First-principles data

Compound, Symmetry, Functional, Remark, E_form [eV atom⁻¹]
Cs2F6Hf, P-3m1, PET-MAD-S 1.6 (machine-learned potential), -, -3.74
Sc5InN6, C2/m, GGA-PBEsol, -, -1.69
Al2N4ScY, Pmmm, DFT-LDA, doubtful: it includes the strain energy of another functional's geometry, -1.54
Hg2S5Zn3, R3m, GGA-PBEsol, -, -0.54
Al2GaO6Sc, P21/c, RPBE, doubtful: it includes the strain energy of another functional's geometry, -2.47
CoCu, P63/mmc, SevenNet-0 (machine-learned potential), -, 0.13
GaInS2, P3m1, PBE+D3(BJ), -, -0.64
AlAs3Ga2, P3m1, r2SCAN+D3(BJ), doubtful: it includes the strain energy of another functional's geometry, -0.49